* non-crystalline HfO2 with 6.7 surface OH groups per square nanometer, dimethylbis(methylcyclopentadienyl)hafnium adsorbed, 1.19 nm² supercell: transition-state theory on r2SCAN+rVV10 (remark: not checked against measurements; crowded by its periodic images; one patch of a glass that a learned potential made) Arrhenius activation energy of molecular desorption at 250 °C 1.30 eV, log10 of the frequency factor for molecular desorption in s⁻¹ at 250 °C 18.1, 150 °C rate constant for desorption as the intact molecule, as log10(k/s⁻¹) 2.6, 250 °C rate constant for desorption as the intact molecule, as log10(k/s⁻¹) 5.5, 350 °C rate constant for desorption as the intact molecule, as log10(k/s⁻¹) 7.5, 450 °C rate constant for desorption as the intact molecule, as log10(k/s⁻¹) 9.0
* pristine W(110), Mo(C6H6)2 adsorbed on a full inhibitor layer of (dimethylamino)trimethylsilane (bound by SiMe3(NMe2) → SiC5H14N* + ½ H2; 2.0 per nm²), less one molecule per cell,, 1.48 nm² supercell: transition-state theory on rev-vdW-DF2//r2SCAN+rVV10 (remark: not checked against measurements; a structure isn't fully relaxed; with estimated vibrations) Arrhenius activation energy of molecular desorption at 250 °C 3.28 eV, 150 °C rate constant for desorption as the intact molecule, as log10(k/s⁻¹) -21.5, 250 °C rate constant for desorption as the intact molecule, as log10(k/s⁻¹) -14.0, 350 °C rate constant for desorption as the intact molecule, as log10(k/s⁻¹) -8.9
* amorphous TiO2 with 4.1 OH per nm², tricarbonyl(trimethylenemethane)ruthenium adsorbed on a full inhibitor layer of aniline (bound by aniline + OH* → C6H6N* + H2O; 2.7 per nm²), less one molecule per cell,, 1.46 nm² cell: transition-state theory on optB88-vdW//r2SCAN+rVV10 (remark: not checked against measurements; one patch of a glass that a learned potential made; with estimated vibrations) Arrhenius activation energy of molecular desorption at 250 °C 0.80 eV, 150 °C rate constant for desorption as the intact molecule, as log10(k/s⁻¹) 8.0, 250 °C rate constant for desorption as the intact molecule, as log10(k/s⁻¹) 9.9, 350 °C rate constant for desorption as the intact molecule, as log10(k/s⁻¹) 11.1
* a-Si3N4 surface bearing 4.3 NH2 groups and 4.3 NH groups per nm², MoCl5 adsorbed on a full inhibitor layer of pinacolborane (bound by HBpin + H* → BC6H12O2* + H2; 1.7 per nm²), 1.16 nm² supercell: transition-state theory on rev-vdW-DF2//r2SCAN+rVV10 (remark: not checked against measurements; one patch of a glass that a learned potential made; the slab has a lower form; with estimated vibrations) Arrhenius activation energy of molecular desorption at 400 °C 0.63 eV, 250 °C rate constant for desorption as the intact molecule, as log10(k/s⁻¹) 10.5, 400 °C rate constant for desorption as the intact molecule, as log10(k/s⁻¹) 11.9, 550 °C rate constant for desorption as the intact molecule, as log10(k/s⁻¹) 12.7
* bare TiN(100) surface, tetraisopropoxohafnium adsorbed, 1.78 nm² supercell: transition-state theory on r2SCAN+rVV10 (remark: not checked against measurements) Arrhenius activation energy of molecular desorption at 250 °C 4.05 eV, log10 of the frequency factor for molecular desorption in s⁻¹ at 250 °C 23.6, 150 °C rate constant for desorption as the intact molecule, as log10(k/s⁻¹) -24.7, 250 °C rate constant for desorption as the intact molecule, as log10(k/s⁻¹) -15.5, 350 °C rate constant for desorption as the intact molecule, as log10(k/s⁻¹) -9.2, 450 °C rate constant for desorption as the intact molecule, as log10(k/s⁻¹) -4.7
* bare tetragonal W2N(001), of the β-Mo2N type, aniline adsorbed, 1.46 nm² supercell: transition-state theory on rev-vdW-DF2//r2SCAN+rVV10 (remark: not checked against measurements; its electronic state is in doubt; the slab has a lower form) Arrhenius activation energy of molecular desorption at 250 °C 3.05 eV, 150 °C rate constant for desorption as the intact molecule, as log10(k/s⁻¹) -17.2, 250 °C rate constant for desorption as the intact molecule, as log10(k/s⁻¹) -10.3, 350 °C rate constant for desorption as the intact molecule, as log10(k/s⁻¹) -5.6, 450 °C rate constant for desorption as the intact molecule, as log10(k/s⁻¹) -2.2
* pristine Cu(111), bis(cyclopentadienyl)cobalt adsorbed on a full inhibitor layer of aniline (bound by aniline → C6H6N* + ½ H2; 5.4 per nm²), 1.48 nm² supercell: transition-state theory on optB88-vdW//r2SCAN+rVV10 (remark: not checked against measurements; with estimated vibrations) Arrhenius activation energy of molecular desorption at 250 °C 0.66 eV, 150 °C rate constant for desorption as the intact molecule, as log10(k/s⁻¹) 8.6, 250 °C rate constant for desorption as the intact molecule, as log10(k/s⁻¹) 10.1, 350 °C rate constant for desorption as the intact molecule, as log10(k/s⁻¹) 11.1
* pristine Co(0001), bis(cyclopentadienyl)cobalt adsorbed on a full inhibitor layer of acetylacetone (enol) (bound by Hacac → C5H7O2* + ½ H2; 2.7 per nm²), less one molecule per cell,, 1.47 nm² supercell: transition-state theory on rev-vdW-DF2//r2SCAN+rVV10 (remark: not checked against measurements; with estimated vibrations) Arrhenius activation energy of molecular desorption at 250 °C 1.18 eV, 150 °C rate constant for desorption as the intact molecule, as log10(k/s⁻¹) 4.3, 250 °C rate constant for desorption as the intact molecule, as log10(k/s⁻¹) 7.0, 350 °C rate constant for desorption as the intact molecule, as log10(k/s⁻¹) 8.8
* Cu2O(100) with 5.6 bridging OH per nm² (a model of copper's native oxide), carrying the product of Mo(CO)6 → Mo(CO)5* + CO, H2 adsorbed, 1.43 nm² supercell: transition-state theory on optB88-vdW//r2SCAN+rVV10 (remark: not checked against measurements) Arrhenius activation energy of molecular desorption at 250 °C 0.01 eV, 150 °C rate constant for desorption as the intact molecule, as log10(k/s⁻¹) 11.9, 250 °C rate constant for desorption as the intact molecule, as log10(k/s⁻¹) 11.9, 350 °C rate constant for desorption as the intact molecule, as log10(k/s⁻¹) 11.9, 450 °C rate constant for desorption as the intact molecule, as log10(k/s⁻¹) 11.9
* methyl-terminated amorphous SiO2 with residual OH (2.8 Si-CH3 and 1.4 OH per nm²), a model of SiOCH, RuO4 adsorbed on a full inhibitor layer of butylphosphonic acid (bound by BuPO3H2 + OH* → PC4H10O3* + H2O; 0.7 per nm²), 1.45 nm² supercell: transition-state theory on ωB97M-V//r2SCAN+rVV10 (remark: not checked against measurements; one patch of a glass that a learned potential made; the slab may have a lower form; with estimated vibrations) Arrhenius activation energy of molecular desorption at 250 °C 0.29 eV, 150 °C rate constant for desorption as the intact molecule, as log10(k/s⁻¹) 12.0, 250 °C rate constant for desorption as the intact molecule, as log10(k/s⁻¹) 12.6, 350 °C rate constant for desorption as the intact molecule, as log10(k/s⁻¹) 13.1
* a-Si2N2O (NH2: 1.7 nm⁻², OH: 3.4 nm⁻², NH: 3.4 nm⁻²), Si2H6 adsorbed, 1.18 nm² supercell: transition-state theory on HSE06-D3(BJ)//r2SCAN+rVV10 (remark: not checked against measurements; one patch of a glass that a learned potential made; the slab has a lower form) Arrhenius activation energy of molecular desorption at 250 °C 0.47 eV, 150 °C rate constant for desorption as the intact molecule, as log10(k/s⁻¹) 10.0, 250 °C rate constant for desorption as the intact molecule, as log10(k/s⁻¹) 11.1, 350 °C rate constant for desorption as the intact molecule, as log10(k/s⁻¹) 11.8, 450 °C rate constant for desorption as the intact molecule, as log10(k/s⁻¹) 12.3
* non-crystalline Ta2O5 with 4.7 surface OH groups per square nanometer, MoO2Cl2 adsorbed on a full inhibitor layer of butanethiol (bound by BuSH + OH* → C4H9S* + H2O; 3.1 per nm²), less one molecule per cell,, 1.27 nm² supercell: transition-state theory on optB88-vdW//r2SCAN+rVV10 (remark: not checked against measurements; one patch of a glass that a learned potential made; the slab has a lower form; with estimated vibrations) Arrhenius activation energy of molecular desorption at 400 °C 0.99 eV, 250 °C rate constant for desorption as the intact molecule, as log10(k/s⁻¹) 8.0, 400 °C rate constant for desorption as the intact molecule, as log10(k/s⁻¹) 10.1, 550 °C rate constant for desorption as the intact molecule, as log10(k/s⁻¹) 11.5